Computed values

We ran TASK on a (11-20) slab of trigonal AlCaSiH in P3m1 (8.2 Å thick) and found that its CBM depth below vacuum is 3.0 eV.
We ran SCAN+rVV10 on monoclinic ordered K2PdTe1.5Se0.5 in Cm (remark: doubtful) and found that its hole effective mass (harmonic mean over directions) is 1.621 m_e.
We ran PBEsol on a (110)-oriented slab of BiPdGd (ca. 12 Å thick, outermost gadolinium exchanged for cerium) and found that its calculated band gap is 0.0 eV.
When a neutral Zn vacancy (next to 4 S) in CdZn3S3Se in P3m1 (32-atom cell) is calculated with HSE06, the calculated largest energy gap near the Fermi level is 2.424 eV and the calculated energy gap between occupied and unoccupied states is 0.000 eV.